First-principles data

When an O vacancy (charge +1; the missing O was bonded to 1 In and 2 Zn; nearest metals Zn at 1.7 Å, In at 2.2 Å, Zn at 2.3 Å, Zn at 3.7 Å and In at 4.0 Å) in low-density amorphous InGaZnO4 (5.24 g/cm³) is calculated with LAK on r2SCAN geometries (remark: not checked against measurements; a learned potential made the glass; this form is never the stable one in HSE06), the rms EPR linewidth ΔB_rms (whole pattern, In, Ga and H hyperfine structure) is 298.4 mT, the square root of the second central moment of the full EPR spectrum due to In, Ga and H hyperfine interactions without the nucleus contributing most is 10.4 mT and the effective fraction of the ~170-atom cell over which the spin is delocalised (participation ratio) is 0.044.